First-principles data

PBEsol on rescaled r2SCAN geometries predicts that a free-standing 1.21 nm diameter [2-1-10] nanowire of WC [P-6m2] (32 atoms per repeat, as W16C16, 300 K, current along the wire) (remark: not checked against measurements; functionals differ widely on its moments; its moments gain little, and may vanish with more k-points) has a G_ball (ΔE_F = -0.2 eV) of 5.88 G₀, a G_ball (ΔE_F = -0.1 eV) of 6.73 G₀, a G_ball (ΔE_F = +0.1 eV) of 8.14 G₀ and a G_ball (ΔE_F = +0.2 eV) of 7.47 G₀.
CCSD(T)//ωB97X-D3(BJ) predicts that gaseous AlH2(NMe2) (name: (dimethylamido)dihydridoaluminium) has a vertical ionization potential of 8.65 eV.
PBEsol on r2SCAN+rVV10 geometries gives a free-standing (111) film of 5 cation layers cut from polar orthorhombic (Pca21) Hf0.5Zr0.5O2 (polar axis c, Hf and Zr in alternate planes, 1×2 cell, with 3 × (OH⁻ added on the positive face and H⁺ added on the negative face) per 91 Å² cell) (remark: not checked against measurements; includes the effect of the field from its faces' net charge) a surface excess energy per unit area relative to the parent crystal and gaseous H2O at 0 K, averaged over both sides of 0.874 J m⁻², a relative energy (references: bulk monoclinic P21/c and free H2O, 0 K) of 302.7 meV per cation and a H2O uptake energy of the bare film, normalised to the number of charge pairs placed on its faces (negative if favourable) of -1.800 eV.
harmonic transition-state theory on rev-vdW-DF2 predicts that the reaction Mo(Cp)* → Mo(cyclo[CCHCHCHCH])* + H* on Si-terminated hexagonal MoSi2(10-11) (remark: this method missed its lab check on barriers) has a base-10 logarithm of the forward reaction rate constant in s⁻¹ at 200 °C of -3.7, a base-10 logarithm of the forward reaction rate constant in s⁻¹ at 300 °C of -0.9, a base-10 logarithm of the forward reaction rate constant in s⁻¹ at 400 °C of 1.0 and a log10(k_rev/s⁻¹) at 300 °C, per site at unit coverages of -0.7.
r2SCAN + Landauer transport gives the bcc Mo(110) / 12.5 F atoms per nm² / bcc Mo(110) junction (listed from the bottom up, close-packed rows parallel) (remark: this method missed its lab check on sharp joins of pure metals; an idealized interface; a lower structure may exist) a RA product of 1.35 fΩ m², an average reflection probability R of 60.9 % and a G/A (Landauer) of 0.4525 ×10¹⁵ S/m².
ωB97M-V/SMD//B3LYP-D4 predicts that the breaking of the germanium-germanium bond in GeH(OH)2-GeH3 (a molecular model of germanium) by the OH⁻ ion in water (explicit solvation by 3 further H2O, 1 mol dm⁻³ etchant, by an associative mechanism) (remark: this method missed its lab check) has a Gibbs free energy change from the separated reactants to the product complex at 25 °C of -2.7 kJ mol⁻¹.
RPBE//r2SCAN+rVV10 gives the etch step *ZrF5 + HF(g) → *ZrF5-F + H (on 1 O) (HF splitting its H-F bond) on fluorinated monoclinic ZrO2(-111), with 18.0 F per nm² (1.33 nm² cell) (remark: not checked against measurements; a surface atom is also pulled from its site; the surface is metastable, as it has a lower form) an energy of reaction (infinitely separated reactants to product) of 0.38 eV.
HSE06-D3(BJ)//r2SCAN+rVV10 gives the reaction Mo(PhEt)2 → Mo(PhEt)* + PhEt (Mo(PhEt)2 = bis(ethylbenzene)molybdenum) at a full inhibitor layer of acetylacetone (enol) (bound by Hacac + NH2* → C5H7O2* + NH3; 3.4 per nm²), less one molecule per cell, on amorphous Si3N4 surface with 4.3 NH2 nm⁻² and 4.3 NH nm⁻² (1.16 nm² of surface per supercell) (remark: not checked against measurements; from a constrained structure, not a true saddle; its edge-sharing tetrahedra may be unusually reactive; one patch of a glass that a learned potential made; the slab has a lower form; the true top may be higher) an apparent barrier (transition state vs. separated reactants) of 2.68 eV and a change in transition-state energy due to the inhibitor (inhibited − uninhibited, most favorable site on each) of 1.98 eV.
scalar-relativistic MP2 gives an isolated Se⁰–Sn⁰ atom pair (pair energy minus the sum of the isolated-atom energies, lowest state found) (remark: not checked against measurements) a pair interaction energy at an interatomic distance of 0.35 Å of 6899.4 eV, a pair interaction energy at an interatomic distance of 0.4 Å of 4886.9 eV, a pair interaction energy at an interatomic distance of 0.8 Å of 512.2 eV, a pair interaction energy at an interatomic distance of 0.9 Å of 311.1 eV, a pair interaction energy at an interatomic distance of 1 Å of 191.6 eV and a pair interaction energy at an interatomic distance of 1.1 Å of 120.7 eV.
CCSD(T)//ωB97X-D3(BJ) gives the reaction WCl3(OH)(g) + e⁻ → WCl2(OH)⁻(g) + Cl(g) (remark: not checked against measurements; a ground state's spin is unsure) a 0 K thermochemical threshold energy of 2.32 eV.
DD-PBE0 gives H_i in a-In-Ga-Zn-O (In:Ga:Zn = 4:2:3) (sample #3 (168 atoms), Fermi level at the CBM, relative to ½H2) (remark: a learned potential made the glass; not checked against measurements) a lowest defect formation energy over all sites, charge state +1 of -0.99 eV and an E_form at the most stable site (q = -1, hydride only for q = -1) of -0.49 eV.
r2SCAN meta-GGA gives an O atom (bonded to 1 Ga and 3 Zn; 3.61 Å from the defect) at interstitial H (charge -1; as a hydroxyl; nearest metals Zn at 2.3 Å, Zn at 2.4 Å, Zn at 2.8 Å, Zn at 2.8 Å and In at 2.8 Å) in amorphous 5:1:6 indium-gallium-zinc oxide (remark: such values missed their lab check; a learned potential made the glass; it may ionize in a larger cell; metals trap two of the electrons, and in HSE06 such forms are almost never as stable as charge +1; includes a lasting rearrangement of the glass) a ¹⁷O quadrupolar coupling constant C_Q of -3.35 MHz and an EFG tensor asymmetry of 0.14.
r2SCAN meta-GGA predicts that an O atom (bonded to 1 In and 2 Ga; 3.41 Å from the defect) at interstitial H (charge +1; as a hydroxyl; nearest metals Ga at 2.4 Å, In at 2.6 Å, In at 2.7 Å, In at 2.9 Å and In at 3.0 Å) in amorphous 1:2:1 indium-gallium-zinc oxide (remark: such values missed their lab check; a learned potential made the glass; the sign means little, as η is near 1) has a ¹⁷O quadrupolar coupling constant C_Q of 3.05 MHz and an EFG tensor asymmetry of 0.93.
r2SCAN ΔSCF on r2SCAN+rVV10 geometries gives an F atom (bonded to W; F-W 1.87 Å) of intact adsorbed WF6 on bare NiSi(010), in the setting Pnma, whose b is the shortest axis (coverage 0.89 per nm²) (remark: not checked against measurements; the thin slab distorts; the surface is metastable, as it has a lower form; partly dissociated, with a bond stretched by over 18%; at best metastable, as a reacted form is lower) a F 1s binding energy shift relative to F bonded to W in gas-phase WF6 (work function of the adsorbate-free surface added) of -4.53 eV, an initial-state term of ΔE_B(F 1s) relative to F attached to W in WF6 gas, after adding the work function Φ of the adsorbate-free surface of -1.83 eV and an electronic relaxation part of the work-function-corrected fluorine 1s XPS shift vs. F attached to W in WF6 vapour (Φ of the adsorbate-free surface added) of -2.70 eV.
rev-vdW-DF2 predicts that the Si-terminated HfSi(210) slab (bulk axes b < c < a) with adsorbed cyclic CH2CH2CH2CH2CH has a minimum adsorbate–surface C–Si distance of 2.03 angstrom, a minimum adsorbate–surface C–Hf distance of 2.62 angstrom, a minimum adsorbate–surface H–Hf distance of 2.24 angstrom and a longest C–C bond in the adsorbed species of 1.56 angstrom.
r2SCAN+rVV10 gives monoclinic ZrO2, space group P21/c, doped with yttrium (6.25% of cation sites) and containing 1.56% compensating oxygen vacancies (no applied stress, one SQS realization with cell contents Zr30Y2O63) a short lattice constant of the pseudocubic cell of 5.169 angstrom, an intermediate axis length of the pseudocubic unit cell of 5.227 angstrom and a long-axis lattice parameter of the pseudocubic cell of 5.328 angstrom.
PBEsol + transition-state theory with r2SCAN vibrations predicts that Pd2Si [P-62m, No. 189] (no deviation from stoichiometry) (remark: the same calculation in r2SCAN missed its lab check on diffusion in compounds; the crystal distorts easily, so it may depend on the cell; a lower path may exist) has a local Arrhenius slope −k_B ∂ln D/∂(1/T) at 300 °C for net-transport, non-tracer D of Pd within the basal plane of 1.07 eV.
transition-state theory on optB88-vdW//r2SCAN+rVV10 predicts that the reaction NH2* + butanal → N=C4H8* + H2O on AlN(0001), with NH2 on three in four of the top Al atoms and NH3 on the rest (1.00 nm² cell, gas at 10 Pa) (remark: r2SCAN+rVV10 missed its lab check on sticking probabilities; a higher saddle may lie on the way; a lower path may exist; a lower, reacted state exists; other bonds change too; the polar slab has an unscreened field; with estimated vibrations) has a log10 of net reaction events per site per second at 150 °C, disregarding competing reactions of -20.6, a log10 of net reaction events per site per second at 250 °C, disregarding competing reactions of -17.0, a log10 of net reaction events per site per second at 350 °C, disregarding competing reactions of -14.5 and a log10 of net reaction events per site per second at 450 °C, disregarding competing reactions of -12.7.
rev-vdW-DF2//PBE0-D3(BJ) predicts that the gas-phase reaction Nb2I10 → 2 NbI5 (remark: not checked against measurements) has a heat of dissociation at 298 K of 50.0 kJ mol⁻¹.
DD-PBE0 gives substitutional N on the O site in amorphous In-Zn-O (In:Zn = 1:2) (on a host O site, original nearest neighbours Zn (1.95 Å), Zn (2.03 Å), In (2.12 Å) and In (2.51 Å)) (remark: a learned potential made the glass; not checked against measurements, and a related check on crystals missed; one site in one model) a ΔE for filling V_O with ½N2 (q = 0 → -1, E_F = E_CBM, negative if favorable) of 0.94 eV and a ΔE for filling V_O with ½N2 (q = +2 → -1, E_F = E_CBM, negative if favorable) of 0.66 eV.
rev-vdW-DF2 gives atomic F on the Pt(111) surface (2.1 F atoms/nm², most stable site) a lowest of the three F normal-mode frequencies in a rigid host of 78 cm-1, a middle of the three vibrational frequencies of F (host atoms fixed) of 84 cm-1 and a F local vibrational mode (LVM) frequency, highest of three, host frozen of 488 cm-1.
r2SCAN meta-GGA predicts that an additional O atom in a-W4N (in one cell, at the highest saddle of the easiest endless path, with nearby atoms W 1.93, W 1.95, W 2.16, W 2.19 Å away, without zero-point energy) (remark: not checked against measurements; for H in metallic glasses such barriers are mostly above the measured ones; a learned potential made the glass) has an activation energy Q_p for permeation from gaseous triplet O2 on a per-atom basis of -0.47 eV and an activation energy for diffusion of 1.95 eV.
DFT-LDA predicts that Hf0.5Zr0.5O2 in the tetragonal P42/nmc phase with 12.5% scandium and 12.5% tantalum substitution on the cation sublattice (no applied stress, one SQS realization with cell contents Hf12Zr12Sc4Ta4O64) (remark: the same calculation in r2SCAN+rVV10 missed its lab check) has an ε_r^S (static, mean) of 51.3, a minimum principal value of the static relative permittivity tensor at fixed strain of 21.2, an intermediate principal component of the static permittivity tensor (clamped) of 48.5 and a largest eigenvalue of the static dielectric tensor at fixed strain of 84.2.
r2SCAN meta-GGA predicts that a Si vacancy in the core of the 30° partial dislocation of Shockley type in Si [Fd-3m, No. 227] (Burgers vector 1/6⟨112⟩, line along ⟨110⟩, glide plane (111), core structure: glide set, with its core atoms paired along the line, one defect per 15.4 Å of line) has a distance of the lowest-energy site from the dislocation core centre, charge state 0 of 2.0 angstrom and a ΔV/V (Voronoi) of its most favorable site in the clean core (q = 0) of 8.2 %.
r2SCAN molecular dynamics gives one impact of a neutral 15 eV He atom on adsorbate-free W(100) (incident along the normal, on a line that passes 0.70 Å from W at the top and 1.57 Å from W 1.5 Å below the top, slab at 0 K, at the moment of the greatest force on the projectile) (remark: one trajectory, not a mean) a projectile force F_proj of 45.1 eV/Å, a r_NN(projectile–W) of 1.18 angstrom, a projectile depth below the topmost host atom (negative if above) of -0.83 angstrom and a projectile kinetic energy of 4.86 eV.
rev-vdW-DF2 predicts that solid Co(C8H12P)(C8H12) (C8H12P has SMILES Cc1[p-]c(C)c(C)c1C, C8H12 has SMILES CC1=C(C)C(C)=C1C) (molecular crystal, SG P21/c, 4 f.u./primitive cell) (remark: this method missed its lab check on differences between like compounds; this functional's sublimation energies depend on the pseudopotentials) has an electronic energy change on sublimation (no vibrational terms) of 111.0 kJ mol⁻¹, a Δ_subH at 298 K (approximated by static Δ_subE − 2RT) of 106.1 kJ mol⁻¹, a negative of the intermolecular lattice energy of 113.2 kJ mol⁻¹ and an energy change upon gas-phase geometry optimization of a molecule extracted from the crystal of -2.1 kJ mol⁻¹.
HISS + transition-state theory with a kT/h prefactor gives a regular O atom near the interface of amorphous Al2O3 on amorphous InGa3Zn2O8 (0.3 Å into the amorphous InGa3Zn2O8 from interface 1, total charge +1, reaction: O-H → H on another O, sought towards the channel's middle) (remark: one path at one site in one model; not checked against measurements) a log10 of the ZPE-corrected forward rate constant in s⁻¹ at 125 °C of 10.1, a log10 of the ZPE-corrected forward rate constant in s⁻¹ at 400 °C of 11.5, a decadic logarithm of the ZPVE-corrected rate constant of the reverse reaction in s⁻¹ at 125 °C of 4.7 and a decadic logarithm of the ZPVE-corrected rate constant of the reverse reaction in s⁻¹ at 400 °C of 8.3.
r2SCAN meta-GGA gives Nb2SnC MAX phase (remark: not checked against measurements) an A_FS (sum of spin-up and spin-down) of 26.5 Å⁻², a Fermi velocity averaged over the Fermi surface of 7.18 ×10⁵ m/s and a DOS at E_F of 0.401 states/(eV atom).
PBEsol ΔSCF on HSE06 geometries predicts that an O atom (bonded to 3 Hf at 2.04 to 2.13 Å; 2.6 Å from the defect's centre; 4.5 Å into the monoclinic HfO2 from the interface) at interstitial H (charge -1; 4.5 Å into the monoclinic HfO2 from the interface) in a stack of interface model of monoclinic HfO2(001) on a-SiO2 (remark: atoms' shifts narrowly missed their lab check; one small model of the interface) has an O 1s chemical shift relative to the same atom in the absence of the defect of -0.20 eV, an initial-state term of ΔE_B(O 1s) relative to the same atom in the defect-free model of -0.18 eV and an O 1s chemical shift due to final-state effects, relative to the same atom in the defect-free system of -0.02 eV.
ωB97M-V//ωB97X-D3(BJ) predicts that the unimolecular decomposition SnCl3(NH2)⁻ → NH2 + SnCl3⁻ in vacuum (remark: not checked against measurements) has a ΔE of dissociation at 0 K of 0.96 eV.
DD-PBE0 on HSE06 geometries predicts that the Cu_i–C_Si pair in alpha-quartz SiO2 [P3_221, No. 154] (charge 0, spin 1/2, about C2 symmetry, nucleus: Cu with 2 O at 1.78 Å and 1 C at 1.91 Å, part of the defect and with the most spin) (remark: transition-metal guests' couplings missed their lab check; the orbital term is left out, and may be large) has a ⁶³Cu anisotropic HFCC T with A∥ = A_iso + 2T of -280 MHz.
r2SCAN meta-GGA predicts that an O atom (bonded to 1 In, 2 Ga and 1 Zn; 3.08 Å from the defect) at interstitial H (charge -1; as H on metal; nearest metals Ga at 1.6 Å, Zn at 3.0 Å, In at 3.0 Å, Zn at 3.1 Å and Ga at 3.2 Å) in amorphous InGaZnO4 (cooled at 270 K/ps) (remark: such values missed their lab check; a learned potential made the glass; usually not the lowest form at this charge; includes a lasting rearrangement of the glass) has a ¹⁷O quadrupolar coupling constant C_Q of -3.66 MHz and an EFG tensor asymmetry of 0.41.